First-principles data

1. YAgO2 (P-6m2), started as P3m1: WC calculated band gap 0.00 eV
2. gallium indium nitride (Ga5InN6) (#156), (0001)-plane biaxial strain: +0.5%: HSE06@PBE calculated band gap 1.95 eV
3. Mn-Fe-Ni compound MnFe2Ni3 (#10), (001)-plane biaxial strain: -0.75%: DFT-PBEsol unit cell dimension a 4.285 Å, cell parameter along the b axis 2.444 Å, c-axis length 6.098 Å, ρ 8.912 g/cm3, mean nearest-neighbour (NN) spacing 2.440 Å, shortest center-to-vertex distance in the Mn coordination polyhedron 2.444 Å
4. GaBO2S (Ima2), +1.2% shear strain between [010] and [001]: AM05 (remark: doubtful) hole effective mass m_h* harmonically averaged over directions 3.233 mₑ
5. MnRuP2 (P21/m), -4.5% biaxial strain in the (100) plane: rev-vdW-DF2 density of states N(E) averaged over approximately E_F ± 0.2 eV 0.362 states/eV per atom, strain energy 66.74 meV per atom, mean in-plane normal stress in the tension-positive convention -20.32 GPa
6. AgEuHfWO6 (#216): DFT-r2SCAN (remark: doubtful) density of states N(E) averaged over approximately E_F ± 0.2 eV 0.292 states/eV per atom, spin polarization near the Fermi level 12.64 %
7. Co4GeSi3 (P21): SevenNet-l3i5 (machine-learned potential) mean atomic volume 11.3 A^3/atom
8. Sb2STe2 (C2/m), +1.5% shear strain between [010] and [100]: PBE+D3(BJ) mean nearest-neighbour (NN) spacing 2.818 Å, shortest center-to-vertex distance in the Sb coordination polyhedron 2.641 Å, maximum first-shell bond length around antimony 3.160 Å
9. Ru2MoCN2 (#156): DFT-PBEsol E_f 0.30 eV atom⁻¹
10. spinel Zr3N4: DFT-PBE m_e* 0.26 mₑ
11. BaSb2O6 (#162), +1.6% biaxial strain in (0001), no Poisson relaxation: DFT-PBEsol mean nearest-neighbour (NN) spacing 2.107 Å, shortest center-to-vertex distance in the O coordination polyhedron 2.028 Å, maximum first-shell bond length around oxygen 2.028 Å
12. rock salt RbF (#225): AM05 calculated direct gap E_g,dir 5.644 eV [experiment: band gap = 10.3 eV (rock salt, mostly low-temperature values)]